Computed values

When Ca2Mn2Si4O11(OH)4·2H2O [C2] is calculated with r²SCAN+U, the bulk modulus divided by modulus of rigidity is 1.76, the longitudinal sound velocity v_L is 6.98 km s⁻¹, the sound velocity v_T (shear mode) is 3.97 km s⁻¹, the average sound velocity is 4.42 km s⁻¹, the T_D is 606 K and the glass limit of κ_lat is 1.8 W m-1 K-1.
We ran DFT (r2SCAN) on orthorhombic ScTiIr [Pnma] and found that its 3d-projected local density of states at the Fermi level per eV per scandium atom is 0.82, its 3d-projected local density of states at the Fermi level per eV per titanium atom is 1.10 and its 5d-projected local density of states at the Fermi level per eV per iridium atom is 0.18.
We ran r²SCAN shifted to the HSE06 gap+SOC on trigonal KBiGeTe3 [P3m1] and found that its n(0) is 4.38, its high-frequency relative permittivity is 19.2, its RI at 589 nm is 5.42, its optical anisotropy Δn in the long-wavelength limit is 0.737, its birefringence (λ = 589 nm) is 0.175 and its threshold energy for direct absorption of 1 per micrometer is 0.92 eV.
When monoclinic FrCoP [C2/m] is calculated with r²SCAN+rVV10, the E_f is -0.4 eV/atom.
When tetragonal strontium oxyorthosilicate [I4/mcm] is calculated with DFT (r2SCAN), the hole effective mass in the ab plane is 1.3 m₀ and the hole eff. mass (c direction) is 15 m₀.
When tetragonal Rh2HfSn [I4/mmm] is calculated with DFT (r2SCAN), the real part of the dielectric function at 633 nm is 16 and the imaginary dielectric function ε_2(633 nm) is 20.
We ran DFT (r2SCAN) on monoclinic BiAlO3 [P21/c] and found that its per-atom electron population of the occupied O(2p) states is 5.1 and its occupied O 2p band center relative to the valence band maximum is -2.75 eV.
We ran hybrid DFT (HSE06) on monoclinic Hg3VO2F6 [C2/m] and found that its calculated energy band gap is 2.5 eV.
When monoclinic Tl2NdTbSe4 [P2/m] is calculated with hybrid DFT (HSE06) (remark: 4f levels left out), the calculated energy band gap is 1.6 eV.
We ran DFT (r2SCAN) on monoclinic Ca3Mg2Ag4 [C2/m] and found that its E_f is -0.2 eV/atom.
We ran r²SCAN+rVV10 on luzonite-type In0.75Ga0.25As [P-43m] and found that its mean Bader basin volume V_Bader of In is 23.1 Å3, its mean Bader basin volume V_Bader of Ga is 17.3 Å3 and its mean Bader basin volume V_Bader of As is 31.6 Å3.
We ran DFT (r2SCAN) on orthorhombic La2CuInSe5 [Pnma] and found that its hole effective mass along [010] is 1.0 m₀, its hole eff. mass (c direction) is 3.5 m₀ and its hole mass along the a-axis is 6.8 m₀.
We ran DFT (r2SCAN) on monoclinic Ca2PdP [P21/m] and found that its density of electronic states at ε_F is 0.59 per eV per atom.
When orthorhombic ScCoAl3 [Pnma] is calculated with DFT (r2SCAN), the average imaginary part of the interband relative permittivity (800–2500 nm) is 39.
When orthorhombic InPuO4 [Cmmm] is calculated with DFT (r2SCAN), the mean atomic volume is 14 Å^3/atom.
We ran r²SCAN+rVV10 on In2SiTe [I-42d] and found that its mean Bader basin volume V_Bader of In is 26.6 Å3, its mean Bader basin volume V_Bader of Si is 28.7 Å3 and its mean Bader basin volume V_Bader of Te is 44.0 Å3.
When Sr2YMoO6 [C2/m] is calculated with r²SCAN+U, the bulk modulus B_0 is 146 GPa.
We ran DFT (r2SCAN) on orthorhombic WIr2Zn2 [Cmmm] and found that its L* is 80, its a* value is 1, its b* is -2 and its CIE 1976 a,b chroma is 2.
When KSn2 [P63/mmc] is calculated with DFT (r2SCAN), the average K Bader charge is 0.74 e and the average Sn Bader charge is -0.37 e.
We ran GW (G0W0@r²SCAN) on BaRh2(P2O7)2 [P-1] and found that its calculated smallest direct gap is 4.32 eV, its Z(VBM) is 0.75, its Z(CBM) is 0.76, its calculated fundamental gap including spin–orbit effects is 4.26 eV and its calculated direct band gap with SOC is 4.31 eV.
When Ca3PtAl3Si2 [P-62m] is calculated with DFT (r2SCAN), the elastic stiffness constant C11 is 137 GPa, the elastic stiffness constant C12 is 38.4 GPa, the elastic stiffness constant C13 is 51.8 GPa, the elastic stiffness constant C33 is 160 GPa and the elastic stiffness constant C44 is 75.4 GPa.
When tetragonal MgAu5Te [P4/mmm] is calculated with DFT (r2SCAN), the main component V_zz of the EFG tensor at Mg is -0.29 ×10²¹ V/m², the η_Q(Mg) is 0.00, the magnitude of the Mg quadrupole coupling constant is 1.37 MHz, the max. NQR freq. (Mg) is 0.412 MHz, the main component V_zz of the EFG tensor at Te is 40.5 ×10²¹ V/m² and the η_Q(Te) is 0.00.
We ran DFT (r2SCAN) on tetragonal Sc5Co4Ni [P4/mmm] and found that its volume-specific absorption cross-section σ_abs/V of a small sphere in H₂O (400–700 nm) is 13 μm²/μm³ and its volume-specific absorption cross-section σ_abs/V of a small sphere in H₂O (700–1350 nm) is 7.7 μm²/μm³.
When monoclinic La3Pd2Ag4 [C2/m] is calculated with DFT (r2SCAN), the mean atomic volume is 24 Å^3/atom.